Calculated properties

- SrMg3S4 in Cmmm: DFT-r2SCAN mean electron effective mass 0.35 electron masses